Calculated properties

| compound | symmetry | method | result |
|---|---|---|---|
| NpS4Sr2 | Pbam | r2SCAN+rVV10 | band centre from the valence band top (filled shells, Np 5f) -0.65 eV; band centre from the valence band top (filled shells, S 3p) -1.97 eV |
| Br6FeNp | P-31m | r2SCAN+U+rVV10 | band centre from the valence band top (filled shells, Br 4p) -1.95 eV |
| Ca4PS2 | Cmcm | r2SCAN+rVV10 | band centre from the valence band top (filled shells, P 3p) -2.23 eV; band centre from the valence band top (filled shells, S 3p) -4.19 eV |
| Li2N4NpU | I-4m2 | r2SCAN meta-GGA | band centre from the valence band top (filled shells, U 6d) -3.98 eV; band centre from the valence band top (filled shells, U 5f) -2.39 eV; band centre from the valence band top (filled shells, Np 6d) -3.60 eV |